reactant complex of the gas-phase protolysis SiH(N(CH3)2)3 + HCl → SiHCl(N(CH3)2)2 + HN(CH3)2, singlet by PW6B95-D3(BJ)//ωB97X-D3(BJ) (remark: not checked against measurements) => enthalpy minus the summed enthalpies of the isolated reactants, all at 298 K -36.0 kJ/mol
hydrolytic cleavage of the Si-O bond in aqueous Si(CH3)(OH)2-OSiH3 (a cluster representing a low-k OSG dielectric), 2 further explicit waters, in pure water, associative path by ωB97M-V/C-PCM//B3LYP-D4 (remark: this method missed its lab check) => ΔG‡ at 25 °C (maximum rise in G from the reactants or any prior minimum) 124.6 kJ/mol, log10(k_Eyring/s⁻¹) per bond at 25 °C in pure water -9.0
amorphous Y2Si2O7, reaction Si-O + NH3 → Si-NH2 + H-O of one molecule with one Si-O bond, at one 1.61 Å bond picked for a low transition state, with the attacked Si bonded to 4 O, and the leaving O to 1 Si and 2 Y at angles of 120° and 130° to the bond by PBE0-D3(BJ) on r2SCAN+rVV10 geometries (remark: barely checked against measurements; a learned potential made the glass; other bonds change too; probably about 0.2 eV too low, to judge by coupled cluster on molecules; the search is unsure in glasses with a metal; the attacked bond doesn't fully break; a higher saddle may lie on the way) => E(TS) − E(free molecule) − E(empty glass) 0.67 eV
bare GaN(10-10) surface, Cl atom (bonded to Zr, and to Ga of the surface; one of 4 alike) of intact adsorbed ZrCl4, coverage 1.01 per nm² by r2SCAN ΔSCF on r2SCAN+rVV10 geometries (remark: not checked against measurements) => Cl 2p3/2 BE shift (reference: Cl attached to Zr in ZrCl4 vapor) -1.88 eV, initial-state contribution to the Cl 2p3/2 core-level shift relative to Cl bonded to Zr in gas-phase ZrCl4 -0.34 eV, final-state term of ΔBE(Cl 2p3/2) vs. gas-phase ZrCl4 (reference Cl bonded to Zr) -1.54 eV
MoCp(CO)2(NO) adsorbed on Mo(110) precovered with 4.6 O per nm², 1.75 nm² cell by rev-vdW-DF2 (remark: this method missed its lab check on clean surfaces) => ΔE_ads (negative for stable adsorption) -6.00 eV
Rh substituting for one Ta atom at a depth of 4.6 Å in Ta(110) by BEEF-vdW on rescaled rev-vdW-DF2 geometries (remark: the same calculation in rev-vdW-DF2 missed its lab check on pure metals) => ΔE_sub (Rh from Rh(s), Ta to Ta(s)) -1.30 eV
an O vacancy with added F near the interface of amorphous La2O3 on amorphous SiO2, 6.1 Å into the amorphous La2O3 from interface 1 by HSE06 (remark: one site in one model; a nearby site is lower; a lower state of another sort isn't counted; a lower structure may be missing; includes a wider rearrangement of the stack; not checked against measurements) => binding energy (positive if bound) relative to interstitial F 5.2 Å into the amorphous La2O3, Fermi level at mid-gap of amorphous La2O3 1.08 eV
the reaction SiH2Cl2* → SiHCl2* + H* on Si-terminated Mo3Si(110) precovered with 14.8 F per nm², 1.35 nm² cell by r2SCAN+rVV10//rev-vdW-DF2 (remark: the same calculation in rev-vdW-DF2 missed its lab check on clean surfaces' barriers; the surface itself rearranges; the layer rearranges into a higher form than its reference, and a lower one may exist; the layer rearranges into a lower form than its reference; the layer has a lower arrangement that the search missed; counts from the reactant's rearranged layer; may include a further rebuilding of the surface) => reverse activation barrier from the separately adsorbed products 1.75 eV
SiH2I2/r-TiO2(110) (clean), coverage 0.87 per nm², reacted: split into SiH2I (on O and Ti) and I (on Ti), 1 I-Si bond opened by RPBE-D3//r2SCAN+rVV10 (remark: not checked against measurements; depends on the slab's thickness; other products may be lower) => reactive adsorption energy from the gas (negative if exothermic) -1.93 eV
hexagonal La2O3 (P-3m1), N-Al pair (N_O–Al_La), charge 0, spin 1/2, on the O site with 6 La at a mean 2.73 Å, about Cs symmetry, nucleus: O with 4 La at 2.34 to 2.41 Å, 3.0 Å from the atom with the most spin, mean of 2 alike by r2SCAN on HSE06 geometries (remark: this charge is never the stable one) => eQV_zz/h at the ¹⁷O nucleus 0.29 MHz, spin density integrated over the atom's Voronoi cell 0.005 electrons
monoclinic ZrO2, native Zr interstitial (Zr_i), net spin 1 μB at charge +3 and 0 μB at charge +2 by HSE06 (remark: the host also self-traps holes; such energies were too low in their lab check) => classical (Franck-Condon) emission energy for radiative hole capture at charge +2 2.88 eV, E_opt (vertical), hole photoionization to the valence band from charge +3 4.38 eV
hydroxylated α-Al2O3(0001), with 15.3 bridging OH per nm², reaction O-H* + ZrI4 → O-ZrI3* + HI (first ligand exchange), 1.37 nm² cell by r2SCAN+rVV10 => ZPE correction to the activation energy relative to the adsorbed state -0.20 eV, change in zero-point energy from the separated reactants to the transition state -0.18 eV, vibrational zero-point contribution to the adsorption energy ΔE_ads in the pre-reaction complex 0.02 eV, change in zero-point energy from isolated reactants to isolated products -0.17 eV
amorphous InGaZn4O7 with an amorphous HfO2 overlayer, O atom (bonded to 3 Hf at 2.02 to 2.23 Å; 0.6 Å from the defect's centre; 3.7 Å into the amorphous HfO2 from the interface) at an O vacancy (charge +2; 3.7 Å into the amorphous HfO2 from the interface) in a stack by HSE06 ΔSCF (remark: atoms' shifts narrowly missed their lab check; one small model of the interface; includes a wider rearrangement of the stack; atoms move off their sites; the defect has rebonded away from its first site) => ΔBE(O 1s) vs. the interior mean of defect-free amorphous HfO2 0.67 eV
a-InGaZnO (In:Ga:Zn = 1:3:6), Zn atom (bonded to 4 O; to 5 O without the defect; 3.43 Å from the defect) at an O vacancy (charge +2; the missing O was bonded to 1 Ga and 3 Zn; nearest metals Zn at 2.2 Å, Ga at 2.3 Å, Zn at 2.5 Å, Zn at 2.6 Å and Ga at 3.1 Å) by HSE06 on r2SCAN geometries (remark: such values missed their lab check; a learned potential made the glass; includes a lasting rearrangement of the glass) => ⁶⁷Zn C_Q 21.3 MHz
clean Al(111), surface Al atom (bonded to 9 Al, and to C of the adsorbate; level with the adsorbate-free surface's top heavy atom) beside the adsorbed product of the step CCTBA → CO* + C11H10Co2O5* (CCTBA dissociates at its Co-C bond), coverage 0.91 per nm² by RPBE ΔSCF on r2SCAN+rVV10 geometries (remark: its lab check passed, but had no case like this; the product may have lower forms) => Al 2p3/2 binding energy (referenced to the Fermi level, calibrated to one measured line) 72.91 eV, binding energy offset of the aluminum 2p3/2 photoemission peak from the substrate's own peak 0.27 eV
N adatom on Al/Ni-terminated NiAl(110) pre-dosed with Al(CH3) at 7.5 nm⁻², 0.94 nm² cell by r2SCAN+rVV10//rev-vdW-DF2 (remark: the same calculation in rev-vdW-DF2 missed its lab check on clean surfaces) => formation energy (reference species: NH3(g), H2(g)) 1.24 eV, shift in adsorption energy vs. the clean surface (positive if weaker) 0.80 eV
C (Fd-3m), Be-As pair (Be_C–As_C), charge 0, spin 1/2, about C3v symmetry, nucleus: As with 3 C at 1.80 Å and 1 Be at 1.89 Å, part of the defect and with the most spin by r2SCAN on HSE06 geometries => ⁷⁵As nuclear quadrupole coupling constant -84.6 MHz, spin density integrated over the atom's Voronoi cell 0.219 electrons
low-density non-crystalline InGaZnO4 (mass density 5.53 g/cm³), O atom (bonded to 1 In and 2 Ga; 3.71 Å from the defect) at interstitial H (charge +1; as a hydroxyl; nearest metals In at 2.5 Å, In at 2.6 Å, Ga at 2.9 Å, In at 3.2 Å and In at 3.5 Å) by LAK on r2SCAN geometries (remark: such values missed their lab check; a learned potential made the glass; the sign means little, as η is near 1) => ¹⁷O quadrupolar coupling constant C_Q 4.77 MHz
HfSiO4 (I41/amd), Sb on Hf's site, net spin 1 μB at charge 0 and 0 μB at charge -1 by HSE06 (remark: one charge is never the lowest (negative U); such values missed their lab check) => emission FWHM at 0 K for electron capture in charge state 0 0.66 eV, luminescence band width at 0 K for capture of a hole by the defect with charge -1 0.60 eV
single Nb adatom at a type-A step edge (square microfacet) of Cu(111) by transition-state theory on PBEsol with r2SCAN+rVV10's prefactor (remark: the same calculation in r2SCAN+rVV10 missed its lab check on barriers; the adatom is metastable, as it's lower once it enters or rearranges the surface; the prefactor is assumed, and may be tenfold off) => push-out rate per path for descending the step at 25 °C 1.4e+10 s⁻¹, push-out rate per path for descending the step at 100 °C 3.5e+10 s⁻¹
bare β-Si3N4(0001), surface Si atom (bonded to 3 N, and to N of the adsorbate; 0.2 Å below the adsorbate-free surface's top heavy atom) beside reacted SiH2(NEt2)2 (split into C8H21N2Si (on N and Si) and H (on Si)), coverage 0.67 per nm² by HSE06 ΔSCF on r2SCAN+rVV10 geometries (remark: its lab check passed, but had no case like this; the surface is metastable, as it has a lower form; other products may be lower) => Si 2p3/2 binding energy (referenced to the vacuum level of the adsorbate-free surface, calibrated to one measured line) 107.14 eV, binding energy offset of the silicon 2p3/2 photoemission peak from the substrate's own peak 0.33 eV
a-Nb2O5, reaction Nb-O + CH3OH → Nb-OCH3 + H-O of one molecule with one Nb-O bond, at one 2.15 Å bond picked as typical, with the attacked Nb bonded to 6 O, and the leaving O to 3 Nb at angles of 118° and 131° to the bond, at the transition state by r2SCAN+rVV10 (remark: a learned potential made the glass; other bonds change too; the attacked bond doesn't fully break) => attacked-Nb Bader charge 2.85 e, q_Bader(leaving O) -1.30 e, partial charge (Bader) on the molecule's O -1.16 e, net atomic charge of the transferred H from Bader analysis 0.66 e
a-SrTiO3, reaction Sr-O + NH3 → Sr-NH2 + H-O of one molecule with one Sr-O bond, at one 2.54 Å bond picked for a low transition state, with the attacked Sr bonded to 6 O, and the leaving O to 1 Ti and 3 Sr at angles of 98°, 109° and 133° to the bond by r2SCAN+rVV10 (remark: this method missed its lab check on reaction energies; a learned potential made the glass; other bonds change too; the search is unsure in glasses with a metal; the attacked bond doesn't fully break) => ΔG of reaction at 25 °C, 1 bar per gas 0.65 eV, ΔG of reaction at 400 °C, 1 bar per gas 1.30 eV, ΔG of reaction at 900 °C, 1 bar per gas 2.12 eV
bare NiSi(010), in the setting Pnma, whose b is the shortest axis, C atom (bonded to 3 H and C; one of 6 alike) of intact adsorbed W(NtBu)2(NMe2)2, coverage 0.44 per nm² by r2SCAN on r2SCAN+rVV10 geometries (remark: the thin slab distorts; the surface is metastable, as it has a lower form; partly dissociated, with a bond stretched by over 18%) => C Bader charge (ground state) 0.03 e, max–min spread in initial-state C 1s chemical shifts among like atoms 0.46 eV